## α-Al2O3, Zn(i), net charge +2 e
PBEsol (partly with r2SCAN force constants) + T-matrix results
remark: not checked against measurements; the defect's scattering is probably a little low; a charged defect's resonance can depend on the cell's size
lowest resonance frequency of phonon scattering from scattering phase shifts, sharp and broad resonances alike: 4.2 THz

## 4H-SiC (P6_3mc), In(C), hexagonal C position in the 4H lattice, charge q = +2, 3 unpaired e⁻
PBEsol (partly with r2SCAN force constants) + T-matrix results
remark: not checked against measurements; the defect's scattering is probably a little low; a charged defect's resonance can depend on the cell's size; leaves out scattering by the defect's spin or reorientation; from a small supercell, whose images affect the defect strongly
lowest resonance frequency of phonon scattering from scattering phase shifts, sharp and broad resonances alike: 2.7 THz